DFT results

- wurtzite CdSe (P63mc) with an In-for-Cd substitution level of 1.39%, 2.4×10²⁰ per cm³, ordered neutral dopants, r2SCAN+rVV10 lattice parameters of the pristine host, spin-orbit coupling neglected: TASK on r²SCAN geometries (remark: not checked against measurements) change in VBM energy due to doping, with the host atom cores as reference -0.019 eV, spectral weight retained by the valence band edge 99 %, proportion of the VBM wavefunction residing on In 0.0 %, change in CBM energy due to doping, with the host atom cores as reference -0.083 eV, Bloch character retained by the conduction band edge 96 %, CBM weight on In 3.8 %
- S-doped 4H-SiC (P6₃mc, 1.56% of Si sites substituted, 7.6×10²⁰ cm⁻³), periodic array of neutral dopants, hexagonal site beside 4 C, at the undoped r2SCAN lattice, site symmetry m, no SOC: TASK on r²SCAN geometries (remark: not checked against measurements; another form is close in energy, and other methods may prefer it) change in VBM energy due to doping, with the host atom cores as reference 0.045 eV, spectral weight retained by the valence band edge 86 %, proportion of the VBM wavefunction residing on S 3.6 %, change in CBM energy due to doping, with the host atom cores as reference 0.020 eV, Bloch character retained by the conduction band edge 68 %, CBM weight on S 3.3 %
- Lu-doped ZnO (P63mc, 1.39% of Zn sites substituted, 5.9×10²⁰ cm⁻³), periodic dopants in the neutral charge state, lattice vectors of the r2SCAN-relaxed undoped host, spin-orbit effects omitted: r²SCAN (remark: not checked against measurements) change in VBM energy due to doping, with the host atom cores as reference -0.018 eV, spectral weight retained by the valence band edge 96 %, proportion of the VBM wavefunction residing on Lu 0.1 %, change in CBM energy due to doping, with the host atom cores as reference -0.003 eV, Bloch character retained by the conduction band edge 99 %, CBM weight on Lu 1.0 %
- ZnTe:Ga (F-43m, [Ga] = 1.1×10²¹ cm⁻³, 6.25% of the Zn sublattice), ordered neutral dopants, r2SCAN+rVV10 lattice parameters of the pristine host, spin-orbit coupling neglected: HSE06 on r²SCAN geometries (remark: not checked against measurements; its carriers are neither clearly free nor bound) change in VBM energy due to doping, with the host atom cores as reference -0.021 eV, spectral weight retained by the valence band edge 99 %, proportion of the VBM wavefunction residing on Ga 0.5 %
- HfS2 (P-3m1) with Br on 5.56% of the S sites (1.7×10²¹ cm⁻³), bulk layered crystal, periodic array of neutral dopants, at the undoped r2SCAN+rVV10 lattice, no spin-orbit coupling: HSE06 on r²SCAN+rVV10 geometries (remark: not checked against measurements) change in VBM energy due to doping, with the host atom cores as reference -0.137 eV, spectral weight retained by the valence band edge 92 %, proportion of the VBM wavefunction residing on Br 2.4 %, change in CBM energy due to doping, with the host atom cores as reference -0.070 eV, Bloch character retained by the conduction band edge 96 %, CBM weight on Br 0.3 %
- Y-doped InAs (F-43m, 5.6×10²⁰ cm⁻³, 3.12% of In sites substituted), ordered neutral dopants, r2SCAN+rVV10 lattice parameters of the pristine host, spin-orbit coupling neglected: LAK on r²SCAN geometries (remark: not checked against measurements) change in VBM energy due to doping, with the host atom cores as reference -0.063 eV, spectral weight retained by the valence band edge 97 %, proportion of the VBM wavefunction residing on Y 2.2 %, change in CBM energy due to doping, with the host atom cores as reference 0.078 eV, Bloch character retained by the conduction band edge 94 %, CBM weight on Y 0.4 %
- AlAs (F-43m) with Si on 6.25% of the As sites (1.4×10²¹ cm⁻³), periodic array of neutral dopants, at the undoped r2SCAN lattice, no spin-orbit coupling: LAK on r²SCAN geometries (remark: not checked against measurements) change in VBM energy due to doping, with the host atom cores as reference 0.254 eV, spectral weight retained by the valence band edge 85 %, proportion of the VBM wavefunction residing on Si 13 %, change in CBM energy due to doping, with the host atom cores as reference 0.074 eV, Bloch character retained by the conduction band edge 99 %, CBM weight on Si 2.0 %
- Si-doped AlSb (F-43m, 2.7×10²⁰ cm⁻³, 1.56% of Al sites substituted), ordered neutral dopants, r2SCAN+rVV10 lattice parameters of the pristine host, spin-orbit coupling neglected: TASK on r²SCAN geometries (remark: not checked against measurements) change in VBM energy due to doping, with the host atom cores as reference -0.009 eV, spectral weight retained by the valence band edge 100 %, proportion of the VBM wavefunction residing on Si 0.2 %, exchange splitting of the valence band maximum (minority minus majority spin) 0.005 eV